Relaxed structures from a DFT study of the etch step HBr(g) → Br (on 2 La) + H (on 1 O), with the surface's La-O formed (HBr splitting its H-Br bond, starting over La and O) on bare hexagonal La2O3(0001)

They can include metastable forms and reference structures, such as a clean host or a free molecule. Learned potentials proposed many of the starting structures, and made any amorphous part.

A slab (BrHLa36O54), relaxed in r2SCAN+rVV10 with the first 45 atoms held:
92
Lattice="11.7859 0 0 -5.893 10.2069 0 0 0 27.5" pbc="T T F"
O 1.963 1.134 6
O 5.891 1.134 6
O 9.82 1.134 6
O -0.001 4.536 6
O 3.927 4.536 6
O 7.856 4.536 6
O -1.966 7.938 6
O 1.963 7.938 6
O 5.891 7.938 6
La -0.001 2.267 6.603
La 3.928 2.267 6.603
La 7.856 2.267 6.603
La -1.965 5.67 6.603
La 1.963 5.67 6.603
La 5.892 5.67 6.603
La -3.93 9.072 6.603
La -0.001 9.072 6.603
La 3.928 9.072 6.603
O 3.926 0 8.106
O 7.855 0 8.106
O 11.784 0 8.106
O 1.962 3.402 8.106
O 5.891 3.402 8.106
O 9.819 3.402 8.106
O -0.002 6.805 8.106
O 3.926 6.805 8.106
O 7.855 6.805 8.106
La 1.96 1.131 9.585
La 5.888 1.131 9.585
La 9.817 1.131 9.585
La -0.005 4.533 9.585
La 3.924 4.533 9.585
La 7.853 4.533 9.585
La -1.969 7.936 9.585
La 1.96 7.936 9.585
La 5.888 7.936 9.585
O -0.004 2.265 10.241
O 3.924 2.265 10.241
O 7.853 2.265 10.241
O -1.968 5.668 10.241
O 1.96 5.668 10.241
O 5.889 5.668 10.241
O -3.933 9.07 10.241
O -0.004 9.07 10.241
O 3.924 9.07 10.241
O 5.923 1.134 11.986
O 9.791 1.154 11.978
O 0.028 4.535 12.048
O 7.854 4.482 11.976
O 3.902 4.555 12.031
O 1.956 1.099 12.074
O 1.961 7.928 12.06
O 5.894 7.946 12.098
O -1.987 7.967 12.105
La -0.027 2.249 12.684
La 3.949 2.261 12.687
La 7.853 2.257 12.681
La 5.925 5.635 12.667
La -1.991 5.652 12.709
La 1.953 5.673 12.666
La -0.001 9.1 12.699
La 3.92 9.125 12.678
La -3.949 9.068 12.755
O 11.549 0.176 14.112
O 7.826 6.437 14.113
O 7.849 0.019 14.156
O 4.164 0.267 14.24
O -1.921 3.433 14.183
O 5.787 3.388 14.226
O -0.043 6.791 14.211
O 3.977 6.782 14.24
O 2.095 3.279 14.284
O -3.974 9.012 15.325
La 3.939 4.614 15.637
La 1.99 7.921 15.649
La 5.8 7.869 15.597
La 1.93 1.136 15.657
La 5.952 1.084 15.712
La 9.845 1.136 15.696
La -0.022 4.54 15.701
La 7.859 4.566 15.723
La -1.891 7.941 15.757
O 7.871 2.269 16.247
O 1.961 5.664 16.243
O 0.097 9.038 16.239
O 0.03 2.264 16.312
O 3.938 9.059 16.282
O -1.945 5.693 16.356
O 5.874 5.691 16.35
O 3.969 2.402 16.683
H 3.874 2.06 17.583
Br -2.74 9.871 18.158
